Computed values

HfRh2Ni in P4/mmm was studied in HSE06, where its elastic constant C13 equals 169.9 GPa, its elastic constant C33 equals 345.9 GPa, its elastic constant C44 equals 133.3 GPa, its VRH Poisson's ratio equals 0.282, its polycrystalline longitudinal sound velocity equals 5.402 km s⁻¹ and its transverse elastic wave velocity in the polycrystal equals 2.977 km s⁻¹.